monoclinic HfO2 (P2_1/c), Ir_Hf defect, charge 0, spin 1/2, about C1 symmetry, nucleus: O with 3 Hf at 2.08 to 2.13 Å, 2.67 Å from the atom with the most spin by r²SCAN on HSE06 geometries → quadrupole coupling eQVzz/h of ¹⁷O 0.89 MHz, net spin on the atom (in its Voronoi cell) 0.073 electrons
monoclinic O2Zr (P2_1/c), Rh_Zr defect, charge -2, spin 1/2, about C1 symmetry, nucleus: O with 2 Zr at 1.98 to 2.00 Å and 1 Rh at 2.19 Å, 2.19 Å from the atom with the most spin by r²SCAN on HSE06 geometries (remark: this charge is never the stable one) → quadrupole coupling eQVzz/h of ¹⁷O -1.62 MHz, net spin on the atom (in its Voronoi cell) 0.090 electrons
tetragonal O3SrTi (I4/mcm), Tc_Ti defect, charge +2, spin 1/2, about C1 symmetry, nucleus: O with 1 Tc at 1.97 Å, 1 Ti at 1.98 Å and 2 Sr at 2.71 to 2.75 Å, 1.97 Å from the atom with the most spin by r²SCAN on HSE06 geometries (remark: some of the distortion may be the host's own) → quadrupole coupling eQVzz/h of ¹⁷O -2.71 MHz, net spin on the atom (in its Voronoi cell) 0.058 electrons
hexagonal La2O3 (P-3m1), (Zr_La–V_O) defect complex, charge 0, spin 1/2, on the O site with 4 La at a mean 2.39 Å, about Cs symmetry, nucleus: O with 1 Zr at 2.06 Å and 3 La at 2.37 to 2.46 Å, 2.06 Å from the atom with the most spin, mean of 2 alike by PBEsol on HSE06 geometries (remark: this charge is never the stable one; the sign means little, as η is near 1) → quadrupole coupling eQVzz/h of ¹⁷O -0.64 MHz
α-Al2O3, (Y_Al–Zr_Al) defect complex, charge 0, spin 1/2, about C3 symmetry, nucleus: O with 3 Al at 1.83 to 1.98 Å and 1 Zr at 2.05 Å, 2.05 Å from the atom with the most spin, mean of 3 alike by PBEsol on HSE06 geometries (remark: the sign means little, as η is near 1) → quadrupole coupling eQVzz/h of ¹⁷O 2.52 MHz
bixbyite In2O3 (Ia-3), (Ga_In–Mg_In) defect complex, charge 0, spin 1/2, on the In site with 6 O at a mean 2.18 Å and the In site with 6 O at a mean 2.19 Å, about C1 symmetry, nucleus: O with 1 Ga at 2.15 Å, 1 Mg at 2.15 Å and 1 In at 2.33 Å, with the most spin by r²SCAN on HSE06 geometries (remark: a lower, rearranged state exists) → quadrupole coupling eQVzz/h of ¹⁷O -11.2 MHz, net spin on the atom (in its Voronoi cell) 0.676 electrons
β-Ga2O3 (C2/m), (Li_Ga–Si_Ga) defect complex, charge +1, spin 1, on the Ga site with 4 O at a mean 1.84 Å and the Ga site with 4 O at a mean 1.84 Å, about C1 symmetry, nucleus: O with 3 Ga at 1.85 to 2.00 Å, 4.93 Å from the atom with the most spin by r²SCAN on HSE06 geometries → quadrupole coupling eQVzz/h of ¹⁷O 2.77 MHz, net spin on the atom (in its Voronoi cell) 0.161 electrons
HfSiO4 (I41/amd), vanadium (V, which isn't a vacancy) on Hf's site, charge 0, spin 1/2, about D2d symmetry, nucleus: O with 1 Si at 1.63 Å and 2 Hf at 2.12 to 2.26 Å, 4.33 Å from the atom with the most spin, mean of 8 alike by PBEsol on HSE06 geometries (remark: the sign means little, as η is near 1) → quadrupole coupling eQVzz/h of ¹⁷O -2.62 MHz
cubic O3Y2, Bi_Y defect, charge -1, spin 1/2, on the Y site with 6 O at a mean 2.28 Å, about C3 symmetry, nucleus: O with 4 Y at 2.25 to 2.33 Å, 4.44 Å from the atom with the most spin, mean of 3 alike by r²SCAN on HSE06 geometries (remark: this charge is never the stable one) → quadrupole coupling eQVzz/h of ¹⁷O -0.87 MHz, net spin on the atom (in its Voronoi cell) 0.002 electrons
GaInO4Zn (P2/m), (Li_Zn–Li_Zn) defect complex, Ga and Zn ordered in rows, charge -1, spin 1/2, about Cs symmetry, nucleus: O with 2 Ga at 1.86 to 2.12 Å and 2 Zn at 2.03 Å, 2.67 Å from the atom with the most spin by r²SCAN on HSE06 geometries → quadrupole coupling eQVzz/h of ¹⁷O -2.63 MHz, net spin on the atom (in its Voronoi cell) 0.048 electrons
HfO4Zr (Pc), (Al_Hf–H_i) defect complex, polar orthorhombic phase, Hf and Zr in alternate (001) planes, charge +1, spin 1/2, about C1 symmetry, nucleus: O with 1 Hf at 2.13 Å, 1 Al at 2.14 Å and 1 Zr at 2.28 Å, with the most spin by r²SCAN on HSE06 geometries (remark: a lower, rearranged state exists) → quadrupole coupling eQVzz/h of ¹⁷O -11.8 MHz, net spin on the atom (in its Voronoi cell) 0.724 electrons
B1 MgO, (Li_Mg–N_O) defect complex, charge 0, spin 1, about C2v symmetry, nucleus: O with 6 Mg at 2.09 to 2.13 Å, 2.96 Å from the atom with the most spin, mean of 4 alike by r²SCAN on HSE06 geometries (remark: the sign means little, as η is near 1) → quadrupole coupling eQVzz/h of ¹⁷O -0.56 MHz
argutite (GeO2), Fe_Ge defect, charge -1, spin 5/2, about D2h symmetry, nucleus: O with 2 Ge at 1.84 to 1.85 Å and 1 Fe at 1.96 Å, 1.96 Å from the atom with the most spin, mean of 4 alike by PBEsol on HSE06 geometries (remark: the sign means little, as η is near 1) → quadrupole coupling eQVzz/h of ¹⁷O 5.92 MHz